iridium cluster (n = 4) on a bare alpha-phase Al$_{2}$O$_{3}$(0001) substrate, most favorable stacked or standing-up configuration by r²SCAN+rVV10 -> closest Ir···Ir contact within the cluster 2.34 Å, d$_{min}$ to surface O 2.09 Å, net Bader charge of the cluster -0.41 e, total Hirshfeld spin moment of the cluster 2.0 Bohr magnetons, adhesion energy from a single-point free-cluster reference at the supported geometry (positive if bound) 5.80 eV
Ir cluster with 2 atoms on Cu(111), most stable horizontal arrangement by r²SCAN+rVV10 -> closest Ir···Ir contact within the cluster 2.36 Å, d$_{min}$ to surface Cu 2.41 Å, net Bader charge of the cluster -0.58 e, total Hirshfeld spin moment of the cluster 2.6 Bohr magnetons, adhesion energy from a single-point free-cluster reference at the supported geometry (positive if bound) 6.31 eV
a 4-atom Ir cluster on β-Si3N4(10-10) with 4.5 NH2 and 4.5 NH per nm², lowest flat-lying form by r²SCAN+rVV10 (remark: a lower flat form between the capping groups may have been missed) -> closest Ir···Ir contact within the cluster 2.41 Å, d$_{min}$ to surface N 2.21 Å, net Bader charge of the cluster -0.39 e, total Hirshfeld spin moment of the cluster 3.9 Bohr magnetons, adhesion energy from a single-point free-cluster reference at the supported geometry (positive if bound) 5.36 eV
a 5-atom Ir cluster on Ag(111), lowest heaped or upright form by r²SCAN+rVV10 -> closest Ir···Ir contact within the cluster 2.41 Å, d$_{min}$ to surface Ag 2.69 Å, net Bader charge of the cluster -0.37 e, total Hirshfeld spin moment of the cluster 4.7 Bohr magnetons, adhesion energy from a single-point free-cluster reference at the supported geometry (positive if bound) 8.02 eV
4-atom iridium nucleus on the clean MgO(100) surface, most favorable stacked or standing-up configuration by r²SCAN+rVV10 -> closest Ir···Ir contact within the cluster 2.30 Å, d$_{min}$ to surface O 2.05 Å, net Bader charge of the cluster -0.51 e, total Hirshfeld spin moment of the cluster 2.0 Bohr magnetons, adhesion energy from a single-point free-cluster reference at the supported geometry (positive if bound) 3.86 eV
Ir cluster with 2 atoms on Ru(0001), most stable horizontal arrangement by r²SCAN+rVV10 -> closest Ir···Ir contact within the cluster 2.51 Å, d$_{min}$ to surface Ru 2.39 Å, net Bader charge of the cluster -0.59 e, total Hirshfeld spin moment of the cluster 0.0 Bohr magnetons, adhesion energy from a single-point free-cluster reference at the supported geometry (positive if bound) 9.21 eV
4-atom iridium nucleus on the clean AlN(10$\bar{1}$0) surface, most favorable stacked or standing-up configuration by r²SCAN+rVV10 -> closest Ir···Ir contact within the cluster 2.39 Å, d$_{min}$ to surface N 2.10 Å, net Bader charge of the cluster -0.76 e, total Hirshfeld spin moment of the cluster 1.9 Bohr magnetons, adhesion energy from a single-point free-cluster reference at the supported geometry (positive if bound) 8.74 eV
5-atom iridium nucleus on the clean RuAl(110) surface, most stable horizontal arrangement by DFT (PBEsol) -> closest Ir···Ir contact within the cluster 2.43 Å, d$_{min}$ to surface Al 2.39 Å, net Bader charge of the cluster -2.54 e, total Hirshfeld spin moment of the cluster 0.0 Bohr magnetons, adhesion energy from a single-point free-cluster reference at the supported geometry (positive if bound) 17.12 eV
4-atom iridium nucleus on the clean IrO$_{2}$(110) surface, most stable horizontal arrangement by r²SCAN+rVV10 (remark: may include a change of the surface itself; the thin slab distorts) -> closest Ir···Ir contact within the cluster 2.34 Å, d$_{min}$ to surface O 1.98 Å, net Bader charge of the cluster 1.50 e, total Hirshfeld spin moment of the cluster 2.9 Bohr magnetons, adhesion energy from a single-point free-cluster reference at the supported geometry (positive if bound) 10.51 eV
2-atom iridium nucleus on the clean TiN(100) surface, most stable horizontal arrangement by r²SCAN+rVV10 -> closest Ir···Ir contact within the cluster 2.55 Å, d$_{min}$ to surface N 1.92 Å, net Bader charge of the cluster -1.08 e, total Hirshfeld spin moment of the cluster 0.4 Bohr magnetons, adhesion energy from a single-point free-cluster reference at the supported geometry (positive if bound) 6.98 eV
Ir_4 adsorbed on pristine β-Mo$_{2}$N(001), most stable horizontal arrangement by DFT (PBEsol) -> closest Ir···Ir contact within the cluster 2.65 Å, d$_{min}$ to surface N 1.91 Å, net Bader charge of the cluster -2.37 e, total Hirshfeld spin moment of the cluster 0.0 Bohr magnetons, adhesion energy from a single-point free-cluster reference at the supported geometry (positive if bound) 19.79 eV
4-atom Ir cluster on bare W-terminated WC(0001), most favorable stacked or standing-up configuration by r²SCAN+rVV10 -> closest Ir···Ir contact within the cluster 2.42 Å, d$_{min}$ to surface W 2.37 Å, net Bader charge of the cluster -2.34 e, total Hirshfeld spin moment of the cluster 0.5 Bohr magnetons, adhesion energy from a single-point free-cluster reference at the supported geometry (positive if bound) 16.62 eV
a 6-atom Ir cluster on a free monolayer of MoS2, with one top S in 16 missing, lowest flat-lying form by r²SCAN+rVV10 (remark: the flat form isn't level) -> closest Ir···Ir contact within the cluster 2.45 Å, d$_{min}$ to surface S 2.18 Å, net Bader charge of the cluster 0.12 e, total Hirshfeld spin moment of the cluster 3.4 Bohr magnetons, adhesion energy from a single-point free-cluster reference at the supported geometry (positive if bound) 9.49 eV
a 6-atom Ir cluster on bare TaC(100), lowest flat-lying form by r²SCAN+rVV10 -> closest Ir···Ir contact within the cluster 2.68 Å, d$_{min}$ to surface C 1.92 Å, net Bader charge of the cluster -2.42 e, total Hirshfeld spin moment of the cluster 0.0 Bohr magnetons, adhesion energy from a single-point free-cluster reference at the supported geometry (positive if bound) 22.40 eV
Ir cluster with 2 atoms on Mo(110), most stable horizontal arrangement by r²SCAN+rVV10 -> closest Ir···Ir contact within the cluster 2.77 Å, d$_{min}$ to surface Mo 2.41 Å, net Bader charge of the cluster -1.60 e, total Hirshfeld spin moment of the cluster 0.0 Bohr magnetons, adhesion energy from a single-point free-cluster reference at the supported geometry (positive if bound) 12.31 eV
adsorbed iridium cluster of 3 atoms on single-layer WSe$_{2}$, most favorable stacked or standing-up configuration by r²SCAN+rVV10 -> closest Ir···Ir contact within the cluster 2.32 Å, d$_{min}$ to surface Se 2.39 Å, net Bader charge of the cluster -0.12 e, total Hirshfeld spin moment of the cluster 2.6 Bohr magnetons, adhesion energy from a single-point free-cluster reference at the supported geometry (positive if bound) 3.52 eV